compound & space group & theory & remark & result \\
\hline
Ti4CN & I-4m2 & GGA-PBEsol & - & lattice constant a 4.159 Å; lattice constant c 8.801 Å \\
Mg6TeSe5 & P31m & GGA-PBEsol & - & formation energy -1.15 eV/atom \\
MgV2O6 & C2/m & BLYP & - & calculated smallest direct gap 2.619 eV \\
cesium rubidium tin iodide CsRbSnI6 & F-43m & revTPSS & doubtful & hole mass (harmonic mean over directions) 0.909 m_e \\